Computed values

one Pb atom adsorbed on free-standing monolayer graphene with a pentagon-heptagon grain boundary of tilt angle 21.8°, as adsorbed; r2SCAN+rVV10 (remark: the spin state depends on the k-mesh); Hirshfeld moment on Pb 1.03 μB; total spin moment M_tot 1.95 μB